gaseous GeMe4⁺, doublet, cation of: tetramethylgermane by ωB97X-D3(BJ) => Hirshfeld charge of the germanium atom 0.55 e, least positive q$_{Hirshfeld}$ on one Me ligand 0.05 e, most positive methyl ligand charge (Hirshfeld) 0.30 e, Hirshfeld spin density on Ge 0.17, lowest spin population on any one methyl ligand from Hirshfeld analysis 0.04, highest Hirshfeld spin population among the methyl ligands 0.71
pristine molybdenum (110) substrate, Si atom (bonded to 4 Mo of the surface) of reacted SiCl2 (split into Si (on Mo) and 2 × Cl (on Mo)), coverage 0.89 × 10¹⁴ cm⁻² by RPBE ΔSCF on r2SCAN+rVV10 geometries (remark: its lab check passed, but had no case like this; other products may be lower) => Fermi-referenced Si 2p3/2 XPS binding energy calibrated to a single measured peak 98.22 eV
the gas-phase dissociative electron attachment e⁻ + RuMeF → RuMe⁻ + F by B2GP-PLYP-D3(BJ)//ωB97X-D3(BJ) (remark: not checked against measurements) => E$_{th}$ (thermochemical, 0 K) 3.93 eV
the reaction RuF5(g) + 5/2 H2(g) → Ru(s) + 5 HF(g) by ωB97M(2) with measured sublimation enthalpies (remark: the same calculation in ωB97M-V missed its lab check) => heat of reaction at 298 K (ΔH) -5.56 eV
alpha-cristobalite SiO$_2$ (101) surface, single silanol coverage 4.9 /nm², reaction O-SiMe3* + GaMe3 → O-GaMe2* + SiMe4 (inhibitor's displacement; following O-H* + SiMe3(NMe2) → O-SiMe3* + HNMe2; the grafted Si is bonded to one O of the surface), lateral cell area of 1.63 nm² by r2SCAN+rVV10 => Ga–O distance for the bond formed in the reaction, in the product 1.83 Å
parallel bilayer of GaSe-type AlS on H-MoTe2 in AbA BccB stacking, stacking listed bottom to top, anions in uppercase, layers strained to a common in-plane lattice constant by rev-vdW-DF2 (remark: not checked against measurements) => energy of the valence band top measured from the vacuum level above -5.062 eV, conduction-band minimum (CBM) measured from the upper-surface vacuum level -4.341 eV
monoclinic HfO$_2$ [P2$_1$/c], native hafnium interstitial (Hf$_\text{i}$), charge -1, spin 1/2, about C1 symmetry, nucleus: O with 4 Hf at 2.14 to 2.28 Å, 3.55 Å from the atom with the most spin by HSE06 => ¹⁷O principal hyperfine coupling constant (smallest in magnitude) -1.11 MHz, ¹⁷O principal hyperfine coupling constant (middle by magnitude) -1.48 MHz, oxygen-17 hyperfine interaction tensor eigenvalue farthest from zero -12.2 MHz, core spin-polarisation contribution to A$_{iso}$(¹⁷O) 2.36 MHz
fluorite-type AuIn$_2$, crystal structure from r2SCAN by PBEsol + Boltzmann transport with a constant mean free path (remark: not checked against measurements) => orbital MR (B ⊥ I, Bλ = 100 T nm, three-axis average) 0.82 %, orbital MR (B ⊥ I, Bλ = 1000 T nm, three-axis average) 30 %, three-axis-averaged longitudinal orbital magnetoresistance at Bλ = 100 T·nm 0.53 %, three-axis-averaged longitudinal orbital magnetoresistance at Bλ = 1000 T·nm 17 %
VIr$_3$ [Pm$\bar{3}$m] by r2SCAN with spin–orbit coupling (remark: not checked against measurements) => A$_{FS}$ (sum of spin-up and spin-down) 27.5 Å⁻², v$_F$ (Fermi-surface average) 6.34 ×10⁵ m/s, density of states at the Fermi level 0.445 states/(eV atom)
dissociative electron attachment to gas-phase CF$_3$SO$_3$H yielding H⁻ and CF$_3$SO$_3$, parent molecule: trifluoromethanesulfonic acid by r2SCAN-D4//ωB97X-D3(BJ) (remark: not checked against measurements) => E$_{th}$ (thermochemical, 0 K) 3.59 eV
Al_2 on O-terminated TiN(111), O filling every site of the next N layer, before reaction with the surface by PBEsol (remark: the same calculation in r2SCAN+rVV10 missed its lab check; an idealized termination) => energy of the heaped or upright form less the flat-lying form 1.30 eV
fully strained (unrelaxed in-plane) epitaxial Pd layer on Ti(0001), 2 ML by r2SCAN+rVV10 (remark: the slab's magnetism may be an artefact) => E$_{vac}$ − E$_F$ 5.44 eV, shortest interfacial bond length to substrate Ti 2.61 Å, surface-layer spin moment per atom, magnitude, from Hirshfeld analysis 0.00 μB, top-layer d-band center, ε$_d$ − E$_F$ -1.43 eV
GaP [F$\bar{4}$3m], Se_P at the (110) APB, after a lateral shift from the ideal structure, charge state +1 by r2SCAN (VASP) (remark: not checked against measurements) => E$_{seg}$ at the site nearest the fault plane, negative for binding 0.528 eV, ΔE$_{seg}$ (most favorable site near the fault, negative = segregation favored) -0.008 eV
vapor-phase conversion of RuOF$_4$ and Si$_2$H$_6$ into RuH(O)F$_3$ and SiH$_3$SiH$_2$F by exchange of ligands by r2SCAN-D4 on a saddle from the learned potential OrbMol-v2 (remark: not checked against measurements; DFT didn't confirm this saddle) => saddle-point electronic energy on the singlet PES relative to the reactant asymptote 7.1 kJ mol⁻¹
non-crystalline In–Ga–Zn oxide with [In]:[Ga]:[Zn] = 4:2:3, O atom (bonded to 1 In, 1 Ga and 2 Zn at 1.86 to 2.13 Å), quenched structure 6, no defects by r2SCAN with semicore states (remark: such values missed their lab check; a learned potential made the glass; the sign means little, as η is near 1) => ¹⁷O NMR quadrupolar coupling parameter C_Q 2.50 MHz
clean Si-Co-Si trilayer-terminated CoSi$_2$(111), C atom (in C5O5W; bonded to O and W; one of 5 alike) of reacted W(CO)6 (split into C5O5W (on Co and Si) and CO (on Co)), coverage 0.91 × 10¹⁴ cm⁻² by r2SCAN ΔSCF on r2SCAN+rVV10 geometries (remark: its lab check passed, but had no case like this; other products may be lower) => Fermi-referenced C 1s XPS binding energy calibrated to a single measured peak 286.02 eV